Computed values

## AcHIBr (R3m, No. 160)
r2SCAN+SOC results
SOC-induced valence-band spin splitting: 320 meV
spin-orbit-induced spin splitting in the conduction band: 1 meV
conduction-band spin-splitting constant α: 0.07 eV Å